Calculated properties

When V2NbP (space group Cmcm) is calculated with r²SCAN, the nearest-neighbour bond length d(V–P) is 2.36 angstrom and the nearest-neighbour bond length d(Nb–P) is 2.58 angstrom.
When Ru3Co (space group P6_3/mmc) is calculated with r²SCAN, the nearest-neighbour bond length d(Co–Ru) is 2.57 angstrom.
We ran r2SCAN+rVV10 on Rb4U3Se10 (space group I4/mmm) and found that its nearest-neighbour bond length d(U–Se) is 2.60 angstrom and its nearest-neighbour bond length d(Rb–Se) is 3.43 angstrom.
We ran r²SCAN on Na8CmO6 (space group P-1) and found that its dNN(Cm–O) is 2.16 angstrom and its nearest-neighbour bond length d(Na–O) is 2.25 angstrom.
We ran r2SCAN+rVV10 on C14H11O4Rb (space group C2/c) and found that its nearest-neighbour bond length d(H–C) is 1.08 angstrom, its nearest-neighbour bond length d(H–O) is 1.21 angstrom, its nearest-neighbour bond length d(C–O) is 1.24 angstrom, its shortest C–C bond length is 1.39 angstrom and its nearest-neighbour bond length d(Rb–O) is 2.79 angstrom.
We ran r²SCAN on In2Au2Sr (space group P4/nmm) and found that its nearest-neighbour bond length d(Au–In) is 2.70 angstrom and its nearest-neighbour bond length d(Sr–In) is 3.59 angstrom.
When Ga4Au5Sr2 (space group Fmmm) is calculated with r²SCAN, the nearest-neighbour bond length d(Au–Ga) is 2.55 angstrom and the nearest-neighbour bond length d(Sr–Au) is 3.44 angstrom.
When SnLaTlCl6 (space group P-31c) is calculated with r2SCAN+rVV10, the nearest-neighbour bond length d(La–Cl) is 2.80 angstrom, the nearest-neighbour bond length d(Sn–Cl) is 2.83 angstrom and the nearest-neighbour bond length d(Tl–Cl) is 3.17 angstrom.
When Zn2RuMn (space group I4/mmm) is calculated with r²SCAN, the nearest-neighbour bond length d(Mn–Ru) is 2.68 angstrom and the shortest Zn–Zn bond length is 2.68 angstrom.
We ran r²SCAN on SnPt2Sc (space group P6_3/mmc) and found that its nearest-neighbour bond length d(Pt–Sn) is 2.69 angstrom and its nearest-neighbour bond length d(Sc–Pt) is 2.92 angstrom.
When Fe3Si (space group P6_3/mmc) is calculated with r²SCAN, the shortest Fe–Fe bond length is 2.49 angstrom and the nearest-neighbour bond length d(Fe–Si) is 2.52 angstrom.
We ran r²SCAN on CuPr4LiO8 (space group Cmmm) and found that its nearest-neighbour bond length d(Cu–O) is 1.80 angstrom, its nearest-neighbour bond length d(Li–O) is 1.88 angstrom and its nearest-neighbour bond length d(Pr–O) is 2.35 angstrom.
When CaSbF5 (space group P2_1/c) is calculated with r²SCAN, the nearest-neighbour bond length d(Sb–F) is 1.99 angstrom and the nearest-neighbour bond length d(Ca–F) is 2.26 angstrom.
When PdPt7Si2 (space group I4/mmm) is calculated with r²SCAN, the nearest-neighbour bond length d(Pt–Si) is 2.42 angstrom and the nearest-neighbour bond length d(Pd–Pt) is 2.79 angstrom.
We ran r2SCAN+rVV10 on YbRbSb (space group P4/nmm) and found that its nearest-neighbour bond length d(Yb–Sb) is 3.13 angstrom and its nearest-neighbour bond length d(Rb–Sb) is 3.72 angstrom.
When SnTiKCl6 (space group C2/c) is calculated with r2SCAN+U+rVV10, the nearest-neighbour bond length d(Ti–Cl) is 2.42 angstrom, the nearest-neighbour bond length d(Sn–Cl) is 2.76 angstrom and the nearest-neighbour bond length d(K–Cl) is 3.07 angstrom.
When Sn7Fe2Ca3 (space group Cmmm) is calculated with r²SCAN, the nearest-neighbour bond length d(Fe–Sn) is 2.53 angstrom and the nearest-neighbour bond length d(Ca–Sn) is 3.29 angstrom.
When IrRhFe3 (space group Cmcm) is calculated with r²SCAN, the shortest Fe–Fe bond length is 2.52 angstrom, the nearest-neighbour bond length d(Fe–Ir) is 2.59 angstrom and the nearest-neighbour bond length d(Fe–Rh) is 2.59 angstrom.
When HgCu2NaF8 (space group I422) is calculated with r²SCAN, the nearest-neighbour bond length d(Cu–F) is 1.82 angstrom, the nearest-neighbour bond length d(Hg–F) is 2.37 angstrom and the nearest-neighbour bond length d(Na–F) is 2.38 angstrom.
When C17H26N2O9 (space group P1) is calculated with r2SCAN+rVV10, the nearest-neighbour bond length d(H–N) is 1.02 angstrom, the nearest-neighbour bond length d(C–H) is 1.08 angstrom and the nearest-neighbour bond length d(C–O) is 1.21 angstrom.
When TcRb2I2Br4 (space group C2/m) is calculated with r2SCAN+rVV10, the nearest-neighbour bond length d(Tc–Br) is 2.52 angstrom, the nearest-neighbour bond length d(Tc–I) is 2.74 angstrom and the nearest-neighbour bond length d(Rb–Br) is 3.66 angstrom.
When C19H15F3N2 (space group P-1) is calculated with r2SCAN+rVV10, the nearest-neighbour bond length d(C–H) is 1.08 angstrom, the nearest-neighbour bond length d(C–N) is 1.29 angstrom, the shortest C–C bond length is 1.34 angstrom, the nearest-neighbour bond length d(C–F) is 1.34 angstrom and the shortest N–N bond length is 1.37 angstrom.
When Zn3GdN3 (space group P6_3/mmc) is calculated with r²SCAN, the nearest-neighbour bond length d(Zn–N) is 1.98 angstrom and the nearest-neighbour bond length d(Gd–N) is 2.43 angstrom.
When LiMgPS4 (space group I-4) is calculated with r²SCAN, the nearest-neighbour bond length d(P–S) is 2.05 angstrom, the nearest-neighbour bond length d(Li–S) is 2.44 angstrom and the nearest-neighbour bond length d(Mg–S) is 2.46 angstrom.